Task: estimate the DFT-PBEsol result for the Sc2Ni2Si (010) surface (C2/c) (10.0 Å slab).
Answer: electronic density of states near the Fermi level (within about 0.2 eV) 0.736 states/eV per atom

Task: estimate the DFT-PBEsol result for the SrAg4 (100) surface (I4/mmm) (8.6 Å slab) (remark: doubtful).
Answer: electronic density of states near the Fermi level (within about 0.2 eV) 0.413 states/eV per atom

Task: estimate the DFT (r2SCAN) result for the Sr4RhAg (110) surface (C2/c) (14.3 Å slab).
Answer: specific surface energy 0.46 J/m^2

Q: What does DFT (LDA) give for Au3Ag2In2 (C2/m) (remark: doubtful: it includes the strain energy of another functional's geometry)?
A: The formation energy per atom is -0.12 eV atom⁻¹.